First-principles data

Formula, Case, Functional, Remark, Result
COH adsorbed on Mo(111), -, r²SCAN+rVV10//rev-vdW-DF2, the same calculation in rev-vdW-DF2 missed its lab check, "formation energy (against CH4(g), H2O(g) and H2(g)) 1.21 eV"
CH3C(CH)C(CH2)CH2 adsorbed on the Ru (10-15) facet, -, RPBE//rev-vdW-DF2, the same calculation in rev-vdW-DF2 missed its lab check, formation energy (against CH4(g) and H2(g)) 5.86 eV
self-trapped holes (a peroxide at charge +2) in amorphous InGaZnO4 of low density (5.53 g/cm³), "on atoms within a few Å of an O site at the top of the valence band, originally bonded to Zn at 1.92 Å, Zn at 1.93 Å, Zn at 2.03 Å, In at 2.13 Å, Fermi level at the conduction band minimum, against the perfect film", DFT-HSE06, "a learned potential made the glass; not checked against measurements, and a related check on crystals missed; one site in one model", formation energy (charge +2) 3.80 eV
RhH(CO) adsorbed on Rh(111), -, r²SCAN+rVV10//rev-vdW-DF2, the same calculation in rev-vdW-DF2 missed its lab check; the slab's lower magnetic state isn't used, "formation energy (against Rh(s), CH4(g), H2O(g) and H2(g)) 1.49 eV"